## intermetallic Sc3Mn3Sn2 in P-6m2
MACE-MPA-0 (machine-learned potential) results
elastic stiffness c44: 21.09 GPa
Poisson's ratio (Voigt–Reuss–Hill average): 0.297
aggregate compressional wave velocity VP: 3.677 km s⁻¹
transverse sound velocity vt of the polycrystalline aggregate: 1.974 km s⁻¹
elastic-constant Debye temperature TD: 244.4 K